RPBE//r2SCAN+rVV10 predicts that the reaction Al(Me2amd)* + H(Me2amd)(g) → Al(Me2amd)2* + H* (on O) (Me2amd = N,N'-dimethylacetamidinate) at a top Al atom (originally bonded to 3 O) on uncovered amorphous Al2O3 surface (cell area 1.11 nm²) (remark: not checked against measurements; a state may be metastable; crowded by its periodic images; one patch of a glass that a learned potential made) has a reaction energy of the ligand's uptake of 0.50 eV. RPBE//r2SCAN+rVV10 gives the reaction Hf(CH3)3* + F* + CH4(g) → Hf(CH3)4* + HF(g) at a top Hf atom (originally bonded to 5 F and 1 O) on F-covered amorphous HfO2 (6.7 F atoms/nm²) (cell area 1.19 nm²) (remark: not checked against measurements; a state may be metastable; one patch of a glass that a learned potential made; the surface is metastable, as it has a lower form) a reaction energy of the ligand's uptake of 3.40 eV. HSE06-D3(BJ)//r2SCAN+rVV10 gives the reaction Al(py)* + pyridine(g) → Al(py)2* (py = pyridine) at a top Al atom (originally bonded to 5 F) on five-coordinate site of α-AlF3(01-12) (cell area 1.92 nm²) (remark: not checked against measurements; a state may be metastable) a reaction energy of the ligand's uptake of 0.79 eV. RPBE//r2SCAN+rVV10 predicts that the reaction La(NMe2)2* + F* + Ga(NMe2)3(g) → La(NMe2)3* + GaF(NMe2)2(g) at a top La atom (originally bonded to 9 F) on LaF3(0001) (cell area 1.33 nm²) (remark: not checked against measurements; a state may be metastable) has a reaction energy of the ligand's uptake of 2.00 eV. HSE06-D3(BJ)//r2SCAN+rVV10 gives the reaction Hf(NMe2)2* + F* + Ga(NMe2)3(g) → Hf(NMe2)3* + GaF(NMe2)2(g) at a top Hf atom (originally bonded to 6 F) on HfF4(100) (1.52 nm² cell) (remark: not checked against measurements; a state may be metastable) a reaction energy of the ligand's uptake of 1.41 eV. RPBE//r2SCAN+rVV10 predicts that the reaction Hf(PMe3)* + PMe3(g) → Hf(PMe3)2* at a top Hf atom (originally bonded to already come out onto the surface, 6.3 Å from its site, and has 6 F) on fluorinated monoclinic HfO2(-111), with 18.3 F per nm² (in a rebuilt form of the surface, 1.31 nm² cell) (remark: not checked against measurements; a state may be metastable; the surface has many rebuilt forms, and lower ones may exist; the surface is metastable, as it has a lower form) has a reaction energy of the ligand's uptake of -0.34 eV. HSE06-D3(BJ)//r2SCAN+rVV10 gives the reaction Hf(acac)2* + F* + Sn(acac)2(g) → Hf(acac)3* + SnF(acac)(g) at a top Hf atom (originally bonded to 6 F) on amorphous-phase HfF4 (cell area 1.39 nm²) (remark: not checked against measurements; a state may be metastable; crowded by its periodic images; includes a rearrangement of the surface; one site of one small amorphous model) a reaction energy of the ligand's uptake of 0.18 eV. HSE06-D3(BJ)//r2SCAN+rVV10 gives the reaction Zr* + F* + Htfac(g) → Zr(tfac)* + HF(g) (tfac = trifluoroacetylacetonate) at a top Zr atom (originally bonded to 6 F) on (100) face of β-ZrF4 (cell area 1.54 nm²) (remark: not checked against measurements) a reaction energy of the ligand's uptake of -0.84 eV.